NaSb (P21/c) (-1.6% biaxial strain in the (100) plane) was studied in DFT (PBEsol), where its effective mass of electrons equals 0.24 mₑ.

Within r2SCAN meta-GGA, ThPtSn (F-43m) (remark: doubtful) is found to have an effective mass of electrons of 0.35 mₑ.

Within DFT (PBE), BiNbLi₂O₆ (R3̄) is found to have an effective mass of electrons of 0.74 mₑ.

ZnMgSi₂N₄ (Pc) (+2% (001) biaxial strain) was studied in DFT (PBE), where its effective mass of electrons equals 0.32 mₑ.